DFT results

URe3O12 (space group Im-3m) by DFT-PBEsol -> speed of sound (shear waves, polycrystal) 3.618 km/s, Debye temperature from elastic wave velocities 496.3 K
tetragonal Ba₂Sr₂Se₃Te (space group I4/mmm) by PET-OMAD-S (machine-learned potential) -> Debye temperature from elastic wave velocities 214.5 K
orthorhombic ordered ZnSe₀.₁₂₅Te₀.₈₇₅ (space group Pmm2) by DFT-HSE06 -> calculated bandgap 2.0 eV
(1 1 0) orthorhombic La₂OSe₂ surface (space group Cmc2₁), 8.0 Å thin film by DFT-HSE06 (remark: doubtful: it includes the strain energy of another functional's geometry) -> γ_surf 0.8 J/m2
(0001) D019 MoCo₃ surface, 8.1 Å thin film by WC -> total magnetic moment per atom 0.3 Bohr magnetons per atom
MnIr4 (space group I4/m), (110) surface, 12.7 Å film by SevenNet-l3i5 (machine-learned potential) (remark: not the ground state) -> γ_surf 2.8 J/m2
hexagonal AuGa (space group P6₃/mmc) by r²SCAN+SOC -> DOS near EF (about ±0.2 eV) 0.322 states/eV per atom, mean Fermi velocity ⟨vF⟩ 10.84 10⁵ m/s
(1 0 1) tetragonal TlAlPo₂ surface (space group I4/mcm), 5.4 Å thin film by DFT-HSE06 -> ionisation energy 4.9 eV